PBEsol run on InAlPSb in R3m, S substituting for Sb, 1 in 7 (remark: doubtful) finished: density of states within about 0.4 eV of the Fermi level = 0.159 states/eV per atom
r2SCAN run on Ge3C in Cm, indium on the germanium site (site 1 of 12), site fraction 1/36 finished: density of states within about 0.4 eV of the Fermi level = 0.086 states/eV per atom
PBEsol run on In2Al4PAs5 in P3m1, zinc on the aluminum site (next to 2 Al, 3 As and 3 P), site fraction 1/12 finished: density of states within about 0.4 eV of the Fermi level = 0.350 states/eV per atom
PBEsol run on Nb6AlSb in Pm-3, neutral aluminum vacancy defect, supercell size: 32 atoms finished: density of states within about 0.4 eV of the Fermi level = 1.129 states/eV per atom
LDA run on ordered Zr0.5Ti0.5Si2 in Amm2 finished: density of states within about 0.4 eV of the Fermi level = 0.291 states/eV per atom
PBE run on fluorite-type Al2Cu finished: density of states within about 0.4 eV of the Fermi level = 0.276 states/eV per atom
PBE run on Ta6AuAg in Pm-3, Cu substituting for Ag, 1 in 4 (remark: doubtful) finished: density of states within about 0.4 eV of the Fermi level = 1.056 states/eV per atom
LDA run on Ru2Cu3Al5 in P4/mmm (remark: doubtful) finished: density of states within about 0.4 eV of the Fermi level = 0.346 states/eV per atom
PBE run on monoclinic Nb6C5 in C2/m finished: density of states within about 0.4 eV of the Fermi level = 0.355 states/eV per atom
GFN1-xTB (tight binding) run on MoNbS2Se2 in P-6m2, neutral selenium vacancy defect, supercell size: 24 atoms finished: density of states within about 0.4 eV of the Fermi level = 0.468 states/eV per atom
LDA+SOC run on Ba2SrPt3Sb3 in R32 finished: density of states within about 0.4 eV of the Fermi level = 0.567 states/eV per atom
LAK run on MnFeCo3Ni3 in P4mm finished: density of states within about 0.4 eV of the Fermi level = 0.625 states/eV per atom, spin polarisation near the Fermi level = -57.27 %, largest spin moment on one atom = 3.537 μB
PBEsol run on AuCuSn2 in P312, silver on the copper site (site 1 of 3), Ag doping level: 16.7% finished: density of states within about 0.4 eV of the Fermi level = 0.353 states/eV per atom
PBEsol run on ZrNbCN in P4/mmm finished: density of states within about 0.4 eV of the Fermi level = 0.361 states/eV per atom
RPBE run on MgCu2 Laves phase, lithium on the copper site, site fraction 1/16 finished: density of states within about 0.4 eV of the Fermi level = 0.379 states/eV per atom
GFN1-xTB (tight binding) run on Si3C in P3m1, boron on the carbon site, site fraction 1/9 finished: density of states within about 0.4 eV of the Fermi level = 0.119 states/eV per atom
PBEsol run on MnP in Pnma, neutral Mn-on-P antisite, 32-atom cell (remark: doubtful) finished: density of states within about 0.4 eV of the Fermi level = 0.745 states/eV per atom, spin polarisation near the Fermi level = -12.66 %, net spin moment of the cell = 16.93 μB, largest spin moment on one atom = 1.826 μB
r²SCAN+rVV10 run on rock salt hafnium carbide finished: density of states within about 0.4 eV of the Fermi level = 0.120 states/eV per atom
PBE+D3(BJ) run on SnP (tin monophosphide) in P-3m1 finished: density of states within about 0.4 eV of the Fermi level = 0.204 states/eV per atom
PBE run on LaSbTe in P4/nmm (remark: doubtful) finished: density of states within about 0.4 eV of the Fermi level = 0.221 states/eV per atom
PBEsol run on CSi4 in C2/m, neutral C-on-Si antisite (site 2 of 4), 30-atom cell finished: density of states within about 0.4 eV of the Fermi level = 0.118 states/eV per atom
PBEsol run on RuPt in P-6m2, neutral interstitial nitrogen atom, supercell size: 36 atoms finished: density of states within about 0.4 eV of the Fermi level = 1.257 states/eV per atom
optB88-vdW run on CrMnSb2 in Pnnm finished: density of states within about 0.4 eV of the Fermi level = 0.631 states/eV per atom, spin polarisation near the Fermi level = 3.37 %, largest spin moment on one atom = 3.362 μB
PBE+U run on ordered W0.6Mo0.4N in P-6m2, neutral molybdenum vacancy defect, supercell size: 40 atoms finished: density of states within about 0.4 eV of the Fermi level = 0.460 states/eV per atom